Simulation summary

crystal & space group & functional & result & observed \\
\hline
WMo3Te2Se4S2 & P3m1 & HSE06 & computed energy gap 0.00 eV & - \\
Mn$_{2}$GaCr$_{3}$S$_{8}$ & R$\bar{3}$m & r2SCAN & volume per atom 18.6 Å3/atom & - \\
Y$_{3}$NiPt$_{2}$Sn$_{3}$ & P$\bar{6}$2m & r2SCAN & C$_{abs}$/V of a small sphere in water (400–700 nm) 13 μm²/μm³; C$_{abs}$/V of a small sphere in water (700–1350 nm) 3.9 μm²/μm³ & - \\
Ba$_{2}$PdPt$_{2}$ & C2/c & r2SCAN & density of states at the Fermi energy 0.27 per eV per atom & - \\
Sc$_{2}$Tl & P6$_{3}$/mmc & r2SCAN & first-neighbor distance r(Sc–Tl) 2.91 Å; shortest Sc–Sc bond length 3.14 Å & - \\
HgZnSe2 & Pmn21 & r2SCAN+rVV10 shifted to the HSE06 gap & RI at 589 nm (along a) 2.84; refractive index n$_{b}$ at 589 nm 3.00; n (E ∥ c, λ = 589 nm) 2.91 & - \\
CdP$_{2}$ & P2$_{1}$/c & r2SCAN & E_above_hull 10 meV per atom; energy of cohesion 2.81 eV/atom; theoretical density 4.11 g/cm^3 & CdP2 (tetragonal): density 4.19 g/cm³ \\
UOBr$_{3}$ & C2/m & r2SCAN+rVV10 & enthalpy of formation -2.03 eV/atom & UOBr3 (phase not stated): formation enthalpy -235.9 kcal/mol (298 K) \\
Y$_{2}$Sc$_{5}$Ni$_{3}$ & Cmc2$_{1}$ & r2SCAN & first-neighbor distance r(Sc–Ni) 2.56 Å; first-neighbor distance r(Y–Ni) 2.90 Å & - \\
Na$_{2}$AgSbCl$_{8}$ & P2/m & r2SCAN+rVV10 & first-neighbor distance r(Sb–Cl) 2.39 Å; first-neighbor distance r(Ag–Cl) 2.40 Å; first-neighbor distance r(Na–Cl) 2.65 Å & - \\
Na$_{4}$LiPa$_{3}$S$_{8}$ & R$\bar{3}$m & r2SCAN & Fermi-level density of states g(E$_{F}$) in the presence of SOC 0.43 per eV per atom & - \\
La$_{2}$HfVN$_{5}$ & Cmc2$_{1}$ & r2SCAN+SOC & spin splitting ΔE$_{VB}$ 5 meV; spin-splitting coefficient α$_{VB}$ 0.13 eV Å; magnitude of the conduction-band spin splitting 0.00 meV; spin-splitting parameter α of the conduction band 0.10 eV Å & - \\
Mn$_{12}$O$_{7}$F$_{17}$ & P1 & r2SCAN+U & ΔE to next VB (same spin) 0.15 eV & - \\
Tl$_{2}$BaBe$_{2}$F$_{8}$ & R$\bar{3}$m & r2SCAN+rVV10 shifted to the HSE06 gap & absorption threshold for vertical transitions at α = 1 μm⁻¹ 6.22 eV; computed energy difference ΔE (absorption onset minus band gap) 0.12 eV; absorption threshold for vertical transitions at α = 10 μm⁻¹ 6.22 eV; direct optical absorption coefficient α at λ = 589 nm 0.00 per μm; ideal PCE at 0.5 μm absorber thickness (direct transitions only) 0.0 % & - \\
C14H16FeN2O6 & P21/c & r2SCAN+rVV10 & Pugh's ductility index (B/G) 2.54; longitudinal speed of sound 4.45 km s⁻¹; transverse sound velocity 2.26 km s⁻¹; mean sound velocity v$_{m}$ 2.54 km s⁻¹; Θ$_{D}$ 364 K; minimum lattice contribution to the thermal conductivity 1.2 W/m-K & - \\
Hf$_{2}$SnB & P6$_{3}$/mmc & r2SCAN & V$_{zz}$(Hf) 8.97 ×10²¹ V/m²; η of the EFG at Hf 0.00; size of the Hf NMR quadrupolar coupling C$_{Q}$ 731 MHz; highest-frequency Hf NQR line 157 MHz; V$_{zz}$(Sn) -32.8 ×10²¹ V/m²; η of the EFG at Sn 0.00 & - \\